Computed values

orthorhombic MgMnO(AsO₄) (No. 19)
functional: r2SCAN+U
average QTAIM charge of Mg: 1.77 e
average QTAIM charge of Mn: 1.87 e
average QTAIM charge of As: 2.84 e
average QTAIM charge of O: -1.30 e

hexagonal intermetallic Lu₃NiGa₅ (No. 189)
functional: r²SCAN
average QTAIM charge of Lu: 1.52 e
average QTAIM charge of Ni: -0.90 e
average QTAIM charge of Ga: -0.73 e

triclinic PoS (polonium(II) sulfide) (No. 1)
functional: r2SCAN+rVV10
average QTAIM charge of Po: 0.49 e
average QTAIM charge of S: -0.49 e

HfTi2Sn (Cmcm)
functional: r²SCAN
average QTAIM charge of Hf: 0.51 e
average QTAIM charge of Ti: 0.57 e
average QTAIM charge of Sn: -1.64 e

hexagonal LaPt₃Ge₂ (lanthanum platinum germanide) (No. 194)
functional: r²SCAN
average QTAIM charge of La: 1.66 e
average QTAIM charge of Pt: -0.71 e
average QTAIM charge of Ge: 0.24 e

monoclinic C₁₃H₈BrNOS (No. 4)
functional: r2SCAN+rVV10
average QTAIM charge of C: 0.02 e
average QTAIM charge of H: 0.09 e
average QTAIM charge of O: -1.32 e
average QTAIM charge of N: -1.28 e
average QTAIM charge of S: 1.77 e
average QTAIM charge of Br: -0.08 e

tetragonal BaCu₂GaGe (barium copper gallium germanide) (No. 129)
functional: r²SCAN
average QTAIM charge of Ba: 1.22 e
average QTAIM charge of Cu: -0.29 e
average QTAIM charge of Ga: -0.09 e
average QTAIM charge of Ge: -0.55 e

monoclinic intermetallic Ca₅MgCu₄ (No. 12)
functional: r²SCAN
average QTAIM charge of Ca: 1.05 e
average QTAIM charge of Mg: 1.29 e
average QTAIM charge of Cu: -1.64 e

monoclinic Rb₂CeI₆ (rubidium cerium iodide) (No. 14)
functional: r2SCAN+rVV10
average QTAIM charge of Rb: 0.84 e
average QTAIM charge of Ce: 1.85 e
average QTAIM charge of I: -0.59 e

tetragonal intermetallic CoPtCu (No. 129)
functional: r²SCAN
average QTAIM charge of Co: 0.30 e
average QTAIM charge of Pt: -0.49 e
average QTAIM charge of Cu: 0.20 e

triclinic Ba₂As₆O₁₁ (No. 1)
functional: r²SCAN
average QTAIM charge of Ba: 1.69 e
average QTAIM charge of As: 1.73 e
average QTAIM charge of O: -1.25 e

rhombohedral intermetallic BaIr₆Ga₁₂ (No. 166)
functional: r²SCAN
average QTAIM charge of Ba: 1.30 e
average QTAIM charge of Ir: -1.23 e
average QTAIM charge of Ga: 0.50 e

monoclinic CaMnO₂Cl (No. 12)
functional: r2SCAN+U
average QTAIM charge of Ca: 1.61 e
average QTAIM charge of Mn: 1.78 e
average QTAIM charge of O: -1.28 e
average QTAIM charge of Cl: -0.83 e

Sc2CuIn (Fm-3m)
functional: r²SCAN
average QTAIM charge of Sc: 1.46 e
average QTAIM charge of Cu: -1.22 e
average QTAIM charge of In: -1.70 e

tetragonal intermetallic Ba₂Ag₃InAl₄ (No. 115)
functional: r²SCAN
average QTAIM charge of Ba: 1.22 e
average QTAIM charge of Ag: -1.35 e
average QTAIM charge of In: -0.68 e
average QTAIM charge of Al: 0.58 e

monoclinic intermetallic Au₄Zn₂Sn₃ (No. 12)
functional: r²SCAN
average QTAIM charge of Au: -0.67 e
average QTAIM charge of Zn: 0.44 e
average QTAIM charge of Sn: 0.60 e